GaTaO4 in C2/m was studied in DFT (r2SCAN), where its shear modulus equals 71.2 GPa, its Young's modulus equals 191 GPa, its Poisson ratio equals 0.34, its density equals 7.01 g/cm³, its hydrostatic bulk modulus equals 197 GPa and its universal anisotropy index equals 0.37.
Sc4CoRu in I422 was studied in DFT (r2SCAN), where its formation energy equals -0.29 eV per atom.